First-principles data

We ran r²SCAN on an O atom (neighbours Ga at 1.84 Å (which has 4 O), Ga at 1.91 Å (5 O), Zn at 2.09 Å (4 O), In at 2.65 Å (6 O); 2.54 Å from the defect) at interstitial H (charge -1; as H on metal; nearest metals Zn at 1.8 Å, Zn at 2.0 Å, Ga at 2.0 Å, Ga at 2.8 Å and Zn at 3.1 Å) in InGaZnO4 (amorphous, quench rate = 3 K/ps) (remark: such values missed their lab check; a learned potential made the glass; usually not the lowest form at this charge) and found that its quadrupole coupling C_Q of ¹⁷O is -3.35 MHz and its field-gradient asymmetry η is 0.78. When the reaction RhH(PF3)4(g) + AlCl3(g) + H2(g) → RhAl(s) + 4 PF3(g) + 3 HCl(g) is calculated with CCSD(T) with measured sublimation enthalpies and rev-vdW-DF2's formation energy of the solid, the reaction enthalpy at 298 K is 2.89 eV. When the reaction Mo(C6H6)2* → Mo(C6H6)* + C6H6* on Mo(110) precovered with 11.4 H per nm² (1.75 nm² cell) is calculated with rev-vdW-DF2 (remark: this method missed its lab check on clean surfaces' barriers; any barrier to entering the layer is left out; DFT didn't follow the whole path), the energy of the transition state relative to the gas-phase reactant is -0.55 eV. We ran rev-vdW-DF2 on the reaction Ru(C2H5)Cp(CO)2* + H* → Ru(C2H5)(CO)2* + CpH* on Ru(0001) (remark: this method missed its lab check; only an estimate, as no saddle converged) and found that its activation barrier from the separately adsorbed reactants is 1.07 eV. We ran r2SCAN + SOC on BaIn in Cmcm, No. 63 (at the r2SCAN equilibrium geometry, lattice constants ordered c < a < b) and found that its product ρλ of resistivity and mean free path (constant mean free path, along a) is 58.7 ×10⁻¹⁶ Ω m², its product ρλ of resistivity and mean free path (constant mean free path, along b) is 70.2 ×10⁻¹⁶ Ω m², its product ρλ of resistivity and mean free path (constant mean free path, along c) is 57.9 ×10⁻¹⁶ Ω m² and its product ρλ of resistivity and mean free path (constant mean free path, from the conductivity's mean over directions) is 61.8 ×10⁻¹⁶ Ω m². When MoOF4 adsorbed on amorphous Si3N4 with 4.3 NH2 and 4.3 NH per nm² (1.16 nm² cell, gas at 10 Pa) is calculated with transition-state theory on r2SCAN+rVV10 (remark: not checked against measurements; an electron probably moves on adsorption; one patch of a glass that a learned potential made; the slab has a lower form), the log10 of the equilibrium fractional coverage by the intact molecule, ignoring reactions (250 °C) is -0.1. We ran r2SCAN+rVV10 on the etch step (*Si)2(*SiH)SiF + HF(g) → (*Si)(*SiH)SiF2 + *SiH (HF breaking the Si-Si back bond; biaxially strained by +2%) on dimerized Si(100)-(2×1) with one terminal Si-H bond per dimer atom (1.23 nm² surface cell) and found that its zero-point correction to the activation barrier (from the adsorbed state) is -0.12 eV, its zero-point correction to the transition-state energy (relative to the separated reactants) is -0.05 eV, its zero-point correction to the adsorption energy before reaction is 0.07 eV and its zero-point correction to the reaction energy (from the separated reactants to the product) is 0.03 eV. When a free-standing (111) slab of polar orthorhombic (Pca21) Hf0.5Zr0.5O2 with 5 cation layers (polar axis c, Hf and Zr in alternate planes, at -1.5% biaxial strain, with 1 × (OH⁻ added on the positive face and H⁺ added on the negative face) per 44 Å² cell) is calculated with r2SCAN on r2SCAN+rVV10 geometries (remark: not checked against measurements; sensitive to the arrangement of H), the vacuum level at the polarization's positive face minus that at its negative face is 0.41 eV.